Computed values

Formula & Space group & System & Functional & Remark & Result \\
\hline
orthorhombic RbAu2PSe4(010) surface & I222 & 16.0 Å film & DFT-r2SCAN & - & surface energy γ 0.11 J m-2 \\
orthorhombic ordered K0.5Na0.5AuSe & Amm2 & Au(K)[0], 24-atom cell & DFT-r2SCAN & - & calculated largest energy gap near the Fermi level 2.034 eV; calculated occupied-unoccupied gap 2.034 eV \\
Ba3CaLa2N4 & Pm & - & vdW-DF2 & - & E_form -0.98 eV atom⁻¹ \\
tetragonal CaYPt2(110) surface & P4/mmm & 7.3 Å film & DFT-r2SCAN & doubtful & average DOS within approximately ±0.2 eV of the Fermi level 0.569 states/eV per atom \\
Hf6IrSb2 & P31m & Pb substituting for Sb, 1 in 6 & r²SCAN+SOC & doubtful: it includes the strain energy of another functional's geometry & substitution energy 1.29 eV \\
tetragonal CdPbP2 & I-42d & - & DFT-r2SCAN & - & G_Hill 26.36 GPa; Young's modulus (Voigt–Reuss–Hill average) 68.37 GPa; c11 77.69 GPa; c12 45.44 GPa; c13 45.06 GPa; c33 78.22 GPa \\
rhombohedral Sc4RhInGa2(11-20) surface & R-3m & 11.8 Å film & r²SCAN+rVV10+SOC & - & work function 3.96 eV \\
monoclinic SrBeF4 (strontium tetrafluoroberyllate) & P2_1/c & - & DFT-r2SCAN & - & calculated largest energy gap near the Fermi level 8.619 eV; calculated occupied-unoccupied gap 8.619 eV \\